Calculated properties

crystal; system; method; remark; ⁶⁷Zn quadrupolar coupling constant C_Q [MHz]
amorphous oxide of Ga and Zn in the atomic ratio 1:2; "Zn atom (bonded to 4 O; 3.24 Å from the defect) at an O vacancy holding one H (charge -1; as H on metal; the missing O was bonded to 4 Zn; nearest metals Zn at 1.7 Å, Zn at 2.0 Å, Zn at 2.3 Å, Zn at 2.7 Å and Zn at 3.3 Å)"; HSE06 on r²SCAN geometries; "such values missed their lab check; a learned potential made the glass; it may ionize in a larger cell; metals trap two of the electrons, and in HSE06 such forms are almost never as stable as charge +1; includes a lasting rearrangement of the glass"; 28.9